First-principles data

a 4-atom Ag cluster on monolayer 1T-SnS2, lowest heaped or upright form by r²SCAN+rVV10 -> shortest intracluster Ag–Ag distance 2.68 Å, distance to the nearest surface S atom 2.59 Å, cluster charge by Bader (QTAIM) partitioning 1.05 e, Hirshfeld net spin population N↑ − N↓ of the cluster 0.0 Bohr magnetons, cluster–support adhesion energy, E_adh (gas-phase cluster fixed in the adsorbed geometry as reference, positive for binding) 4.05 eV